DFT results

| formula | space group | method | remark | E<sub>form</sub> [eV atom⁻¹] |
|---|---|---|---|---|
| monoclinic In<sub>4</sub>Ga<sub>2</sub>P<sub>3</sub>As<sub>3</sub> | Cm | AM05 | doubtful: it includes the strain energy of another functional's geometry | -0.2 |
| SrCd2Sb2 | P-3m1 | r2SCAN | - | -0.7 |